Q: What does PET-MAD-S 1.6 (machine-learned potential) give for a V_S[0] center (site 1 of 3) in HfPt2S3Se3 (P3m1, No. 156) (36-atom cell, chemical potentials of the pure elements) (remark: doubtful: it includes the strain energy of another functional's geometry)?
A: The E_f is 2.58 eV.

Task: estimate the GGA-PBEsol result for a Mg_Zn center (next to 3 S and 1 Te) in Zn3S2Te (R3m, No. 160) (1/12 substitution).
Answer: ΔE_sub -1.21 eV

Q: What does r²SCAN give for In substituting for Ga in LaPd4Ga (Cmmm) (1 in 6)?
A: The ΔE_sub is 0.46 eV.

Task: estimate the DFT-LDA result for a V_Si[0] center (site 14 of 14) in ordered Sn0.0625Ge0.0625Si0.875 (R3m, No. 160) (48-atom cell, chemical potentials of the pure elements) (remark: doubtful: it includes the strain energy of another functional's geometry).
Answer: E_f 1.99 eV

Q: What does rMS-RPBEl give for Sn substituting for In (14-fold site) in Ca4MgIn3 (R-3m) (1 in 12) (remark: doubtful: it includes the strain energy of another functional's geometry)?
A: The ΔE_sub is -0.37 eV.

Task: estimate the r²SCAN result for the (100) surface of Ba2Ag (I4/mmm) (12.2 Å film).
Answer: surface energy per unit area 0.53 J/m2

Q: What does MACE-MPA-0 (machine-learned potential) give for Sc2Pd2Sn (R-3m, No. 166) (remark: without LO-TO splitting)?
A: The ω_max(Γ) is 217 cm-1.

Q: What does HSE give for Ca6GaAu7 (P1, No. 1) (dopant pair: middle)?
A: The D(E) averaged from about 0.4 eV below to about 0.4 eV above E_F is 0.400 states/eV per atom.